lone Al atom adsorbed on Ir(111) with both in-plane lattice constants expanded by 3% / transition-state theory on PBEsol with r2SCAN+rVV10's prefactor (remark: not checked against measurements) / rate per path of hopping in the easiest direction (25 °C): 1.2e+07 s⁻¹ / rate per path of hopping in the easiest direction (100 °C): 1.7e+08 s⁻¹ / rate per path of hopping in the easiest direction (250 °C): 3.2e+09 s⁻¹ / rate per path of hopping in the easiest direction (400 °C): 1.7e+10 s⁻¹
the reaction MoO2F2* → MoOF2* + O* on Mo(110) precovered with 14.3 Zn per nm², 1.12 nm² cell / rev-vdW-DF2 (remark: the barrier may be too high, as the path starts above the reactants' lowest state) / Mo-O distance in the transition state (breaking bond): 3.13 Å / magnitude of the transition state's imaginary frequency (rigid slab): 36 cm-1 / net Bader charge on the adsorbate in the transition state: -1.38 e / zero-point correction to the forward barrier: -0.03 eV
(101) surface of α-cristobalite SiO2 with 4.9 Q³ silanols/nm², band of the O-H stretch of OH bonded to Hf (the 2nd highest in wavenumber of 3 such; one mode per cell) at the reacting site before the step Hf-O-H* + Ti(OMe)4 → Hf-O-Ti(OMe)3* + MeOH (earlier: HfCl4 binds at O-H and loses Cl as HCl, then H2O replaces the grafted group's Cl with OH, releasing HCl (three times)), in-plane cell area of 1.6 nm² / r2SCAN+rVV10 (remark: not checked against measurements) / infrared intensity (per cell, field normal to the surface): 0.5 km/mol
WS2 stack of 6 layers with layer stacking AbA BcB CaC AbA CaC AbA, sites lettered from the bottom, stacking notation starts at the bottom, capitals mark anions / rev-vdW-DF2 (remark: not checked against measurements) / lattice constant (fixed at the lone layer's): 3.170 Å / electrostatic potential step (vacuum above minus below): -183.1 mV / out-of-plane 2D polarization (positive upward): -1.621 pC/m
MnCl2(10-14), reaction Mn* + Cl* + CH3COOH(g) → Mn(CH3COO)* + HCl(g) at a top Mn atom (originally bonded to 5 Cl), surface area of 1.58 nm² per cell / HSE06-D3(BJ)//r2SCAN+rVV10 (remark: not checked against measurements) / reaction energy of the ligand's uptake: 0.15 eV
4H-SiC with SiO2 films on its polar faces, Si atom (bonded to 3 O at 1.64 to 1.66 Å and 1 Si at 2.49 Å; 1.3 Å from the defect's centre; 4.6 Å into the amorphous SiO2 from the interface at the C face (000-1) of 4H-SiC) at an O vacancy (charge 0; 4.3 Å into the amorphous SiO2 from the interface at the C face (000-1) of 4H-SiC) in a stack / HSE06 ΔSCF (remark: atoms' shifts narrowly missed their lab check; one small model of the interface; the frozen core made Si's shifts 12% too large in test molecules) / core-level Si 2p binding-energy shift (relative to the same atom without the defect): -0.72 eV
InN model cluster In(OH)F(H2O)-NHIn(OH)2(H2O) at the first transition state of its indium–nitrogen bond cleavage by H3PO4 in aqueous medium, 3 further explicit waters, etchant at 1 mol/L, a path on which the metal first binds the new group; at this point: In-O forms / B3LYP-D4/C-PCM / In-N distance (bond to the leaving group): 2.168 Å / magnitude of the imaginary frequency: 83 cm-1 / In-O distance (forming bond): 2.865 Å / angle between the forming bond and the bond to the leaving group: 76 degrees
protolytic elimination of CH4 from SiH(CH3)(NH2)2 + NH3 to form SiH(NH2)3 in the gas phase / PBE0-D3(BJ)//ωB97X-D3(BJ) (remark: the same calculation in ωB97M-V missed its lab check on activation energies) / activation enthalpy at 298 K (from separated reactants, singlet path): 152.3 kJ/mol
amorphous In-Ga-Zn-O (In:Ga:Zn = 1:2:1), Ga atom (bonded to 4 O at 1.82 to 1.85 Å), sample 8, generated by quenching, no defect introduced / r2SCAN (remark: such values missed their lab check; a learned potential made the glass) / quadrupole coupling C_Q of ⁷¹Ga: 13.7 MHz / field-gradient asymmetry η: 0.29
sapphire (alumina), C_{Al}–Si_{Al} center, charge -1, spin 1/2, about C1 symmetry, nucleus: Al with 6 O at 1.83 to 2.10 Å, 3.13 Å from the atom with the most spin / r2SCAN on HSE06 geometries (remark: the isotropic part lacks core polarization) / isotropic ²⁷Al hyperfine coupling a: 14.3 MHz / axial ²⁷Al hyperfine coupling b (A∥ = a + 2b): 1.51 MHz
gas-phase abstraction Mo((CH3)3CN)2Cl2 + OH → Mo(CH3C(CH2)(CH3)N)((CH3)3CN)Cl2 + H2O / PBE0-D3(BJ)//ωB97X-D3(BJ) (remark: the same calculation in ωB97M-V missed its lab check on activation energies) / activation enthalpy at 298 K (from separated reactants, doublet path): -22.6 kJ/mol
bixbyite In2O3 (space group Ia-3), W on In's site next to interstitial O, charge +3, C1 symmetry, further mode above the host's phonon bands: the highest of 3, largest on an O with 1 W, 3 In and 6 O as neighbours / r2SCAN / harmonic wavenumber: 758 cm-1
NH2O⁻-induced rupture of the Si–H bond of SiF3-H in aqueous media, explicit solvation by 3 further H2O, 1 mol dm⁻³ etchant, by an associative mechanism / r2SCAN-D4/SMD//B3LYP-D4 (remark: this method missed its lab check; no saddle was found, so a constrained structure stands in for it) / Gibbs energy of the first transition state relative to the separated reactants (Si-O forms, 25 °C): 37.7 kJ/mol
amorphous In-Ga-Zn-O (In:Ga:Zn = 1:4:1), H atom (of a hydroxyl; nearest O at 0.969 and 1.97 Å; its O has Ga at 1.94 Å (which has 5 O), Ga at 1.95 Å (5 O)) at interstitial H (charge +1; as a hydroxyl; nearest metals Ga at 2.5 Å, Ga at 2.6 Å, Ga at 2.6 Å, Ga at 3.1 Å and Ga at 3.2 Å) / LAK on r2SCAN geometries (remark: such values missed their lab check, which had only other elements; a learned potential made the glass) / quadrupole coupling C_Q of ²H: 0.280 MHz / field-gradient asymmetry η: 0.03
Ta in fcc Cu (at the Σ5 (001) twist GB), dopant on Cu site, 1.56 dopant atoms/nm² / LAK + Landauer transport (remark: the same calculation in r2SCAN missed its lab check on pure metals' clean boundaries; may not be converged) / specific resistance added to the clean boundary's: 0.359 fΩ m² / specific resistance: 0.516 fΩ m² / mean electron reflection probability: 36.3 % / Landauer conductance per area: 0.7037 ×10¹⁵ S/m²
Co (space group P63/mmc), large monolayer island on the (0001) surface, unreconstructed, Wulff shape at 0 K from the close-packed steps (A and B in turn) and the open step along [1-100] / RPBE on rescaled PBEsol geometries (remark: the same calculation in r2SCAN+rVV10 missed its lab check) / ratio of the island's greatest width to its least: 1.10 / share of the island's perimeter (taken by the close-packed steps (A and B in turn)): 82 % / share of the island's perimeter (taken by the open step along [1-100]): 18 %